Crystal; Space group; Case; Theory; Remark; Result
isolated Si⁰–W⁰ atom pair; -; lowest electronic state found, relative to the separated-atom limit; scalar-relativistic CCSD(T); "not checked against measurements; lacks spin-orbit coupling, which matters here; less sure, as one determinant describes the pair poorly"; interaction energy at a separation of 1.2 Å 47.86 eV
germanium (Ge); Fd-3m, No. 227; P substituting for Ge at an extrinsic stacking fault (ESF) on (111), in the q = +1 charge state; PBEsol on rescaled r2SCAN geometries (VASP); not checked against measurements; "E_seg at the site nearest the fault plane, negative for binding -0.019 eV; ΔE_seg (most favorable site near the fault, negative = segregation favored) -0.023 eV"
loss of a neutral S atom from gaseous AlS⁻ to give Al⁻; -; -; ωB97M-V//ωB97X-D3(BJ); not checked against measurements; E_diss at 0 K 6.51 eV
clean monoclinic HfO2(001); -; ordered monolayer of the alcohol C12H26O (R-OH → RO* + H*, R = dodecyl, H* on a surface anion), grafting density 2.53 molecules/nm², 2 per simulation cell; r2SCAN+rVV10 on rev-vdW-DF2 geometries; "this kind of calculation missed its lab check; such changes were mostly too negative; includes a rearrangement of the surface"; ΔΦ (vacuum level shift, no band bending) -0.95 eV
α-Al2O3; R-3c; interstitial F, charge -1, no free-carrier scattering, 1e20 defects/cm³, averaged over directions; r2SCAN + T-matrix and Boltzmann transport; "this method missed its lab check on dopants that give free carriers; the defect's scattering is probably a little low"; κL (300 K, massless defect, IFC perturbation only) 34.3 W m⁻¹ K⁻¹
gaseous MoF5(NHtBu); -; name: (tert-butylamido)pentafluoromolybdenum; ωB97M-V//ωB97X-D3(BJ); "not checked against measurements; the ion is at best metastable"; adiabatic ionization energy 9.47 eV
clean (110) facet of Mo; -; "reaction Mo(cht)(CO)3 → Mo(cht)(CO)3* (between the inhibitors; Mo(cht)(CO)3 = tricarbonyl(cycloheptatriene)molybdenum) at a full inhibitor layer of (dimethylamino)trimethylsilane (bound by SiMe3(NMe2) → SiC5H14N* + ½ H2; 2.0 per nm²), surface cell area 1.54 nm²"; r2SCAN+rVV10; "not checked against measurements; the inhibitors move aside, over an unknown barrier; the top may be a constrained point on the way into the layer"; "transition-state energy relative to the separated reactants -0.25 eV; ΔE‡ (from the adsorbed state) 0.34 eV"
Cu2O(100) slab with 5.6 bridge-bonded OH per nm² (native Cu oxide model); -; "reaction C4H12NOSi* + H* → C4H13NOSi at a full inhibitor layer of bis(dimethylamino)dimethylsilane (bound by SiMe2(NMe2)2 + H* → SiC4H12N* + C2H7N; 1.4 per nm²), surface cell area 1.43 nm²"; transition-state theory on r2SCAN+rVV10; "this method missed its lab check on layers' densities and losses; its electronic state is in doubt"; "Ea for desorption of the gaseous product (Arrhenius, 250 °C) 1.66 eV; lg(A/s⁻¹), desorption of the gaseous product, T = 250 °C 19.7; log10(k_des/s⁻¹) of the gaseous product at 250 °C 3.7"
RuCl2(CO)2* → RuCl2(CO)* + CO* on Ru(0001) precovered with 5.9 N atoms/nm²; -; slab cell with a surface area of 1.02 nm²; harmonic transition-state theory on rev-vdW-DF2; "this method missed its lab check on clean surfaces' barriers; the barrier may be too high, as the path starts above the reactants' lowest state; the saddle has no imaginary mode on a rigid slab"; "log10(kf/s⁻¹) at 200 °C 0.9; log10(kf/s⁻¹) at 300 °C 2.9; log10(kf/s⁻¹) at 400 °C 4.3"
gaseous TaF5(AsH3); -; name: (arsine)pentafluorotantalum; ωB97X-D3(BJ); -; maximum F–Ta–F valence angle 161 deg
methyl-terminated amorphous SiO2 with residual OH (2.8 Si-CH3 and 1.4 OH per nm²), a model of SiOCH; -; reaction OH* + OctPO3H2 → C8H18O3P* + H2O (OctPO3H2 = octylphosphonic acid), at a gas pressure of 10 Pa, in a 2.90 nm² simulation cell; transition-state theory on optB88-vdW//r2SCAN+rVV10; "not checked against measurements; one patch of a glass that a learned potential made; the slab may have a lower form"; "Ea for desorption of the gaseous product (Arrhenius, 250 °C) 0.41 eV; log10(k_des/s⁻¹) of the gaseous product at 250 °C 11.1"
an adlayer of atomic Cl on Pt(111); -; 1.29 nm² cell; rev-vdW-DF2; -; "mean formation energy per adsorbate at 10.1 per nm², against Cl2(g) -1.06 eV; mean formation energy per adsorbate at 10.9 per nm², against Cl2(g) -0.97 eV; mean formation energy per adsorbate at 14.8 per nm², against Cl2(g) -0.49 eV"
gaseous SnOCl⁻; -; singlet, anion of: chlorooxotin; ωB97X-D3(BJ); -; zero-point energy EZP 0.075 eV
gas-phase reaction Al(Me-amd)(C2H5)2 → Al(C2H5)2 + Me-amd; -; Me-amd: N,N'-dimethylacetamidinate; a collision-limit estimate on CCSD(T)//PBE0-D3(BJ) with Lindemann falloff; "not checked against measurements; the program warned about an electronic state"; upper bound on the rate constant as log10(k/s⁻¹), 300 °C, 100 Pa N2 -27.1
indium gallium zinc oxide (InGaZnO4); P2/m, No. 10; Zn–Zn complex (Zn_Ga–Zn_Ga), Ga and Zn ordered in rows, charge -1, spin 1/2, about Cs symmetry, nucleus: Zn with 4 O at 1.96 to 2.00 Å, 2.0 Å from the atom with the most spin; r2SCAN on HSE06 geometries; -; "zinc-67 nuclear quadrupole coupling constant (NQCC) 10.1 MHz; Voronoi spin population of the atom 0.011 electrons"
amorphous gallium zinc oxide with an atomic Ga:Zn ratio of 5:1; -; "O atom (neighbours Ga at 1.84 Å (which has 5 O), Zn at 1.89 Å (4 O), Zn at 1.90 Å (3 O); 2.58 Å from the defect) at an O vacancy holding two H (charge +1; as two H on metals; the missing O was bonded to 2 Ga and 2 Zn; nearest metals Ga at 2.0 Å, Zn at 2.0 Å, Zn at 2.3 Å, Ga at 2.4 Å and Ga at 3.3 Å)"; r²SCAN; "a learned potential made the glass; this form is never the stable one in HSE06"; "A_iso(¹⁷O) -25.0 MHz; principal ¹⁷O HFCC (smallest in magnitude) -9.1 MHz; oxygen-17 principal hyperfine parameter A of intermediate magnitude -9.6 MHz; largest-magnitude principal value of the ¹⁷O hyperfine tensor -56.3 MHz"
CH2CHCH2 adsorbed on the Ir (111) facet; -; -; RPBE//rev-vdW-DF2; the same calculation in rev-vdW-DF2 missed its lab check; E_f (vs. CH4(g), H2(g)) 2.87 eV
reaction cyclo[CCHCHCHCH]* → CHCHCHCHC* on Si-terminated C54-TiSi2(111); -; -; rev-vdW-DF2; "this method missed its lab check; the surface itself rearranges"; transition-state energy relative to the adsorbed reactant 1.43 eV
Si(100)-(2×1):H with H–Si–Si–H dimers; -; "N atom (in C2H6N; bonded to 2 C, and to Si of the surface) of the adsorbed product of the step Si-H* + HfCp(NMe2)3 → Si-NMe2* + HfH(C5H5)(NMe2)2, adsorbed at an areal density of 0.85/nm²"; PBEsol ΔSCF on r2SCAN+rVV10 geometries; "not checked against measurements; the product may have lower forms"; N 1s core-level shift relative to N bonded to 2 C and one Hf in gas-phase CpHf(NMe2)3 -0.21 eV
CH3C(C)CH2 adsorbed on the Rh (111) facet; -; -; rev-vdW-DF2; -; "adsorbate net charge from Bader charge analysis -0.33 e; Δφ on adsorption at 1.01 nm² per adsorbate -0.56 eV; top harmonic vibrational frequency of the adsorbed species 3015 cm-1"
gaseous RhI(CO)3; -; name: tricarbonyliodorhodium; ωB97M-V//ωB97X-D3(BJ); -; "C 2p weight in the excess-electron MO of the relaxed anion 28 %; Rh 4d weight in the excess-electron MO of the relaxed anion 28 %; I 5p weight in the excess-electron MO of the relaxed anion 12 %; O 2p weight in the excess-electron MO of the relaxed anion 12 %; C 2s weight in the excess-electron MO of the relaxed anion 12 %; fraction of the relaxed anion's excess-electron orbital outside the occupied free-atom shells 7 %"
zirconium disilicide (ZrSi2); Cmcm, No. 63; zirconium-on-silicon-site plus silicon monovacancy pair; RPBE; not checked against measurements; binding energy of the complex (> 0 is attractive) for Si vacancy and Zr on Si's site 0.85 eV
gaseous Si(NiPr2); -; name: (diisopropylamido)silicon; B2GP-PLYP-D3(BJ)//ωB97X-D3(BJ); not checked against measurements; "VIE 6.13 eV; adiabatic ionization energy 5.82 eV"
gaseous InF2⁺; -; singlet, cation of: indium difluoride; ωB97X-D3(BJ); -; "ω_harm (mode 1 of 4, numbered by increasing wavenumber) 144 cm-1; ω_harm (mode 2 of 4, numbered by increasing wavenumber) 147 cm-1; ω_harm (mode 3 of 4, numbered by increasing wavenumber) 666 cm-1; ω_harm (mode 4 of 4, numbered by increasing wavenumber) 788 cm-1"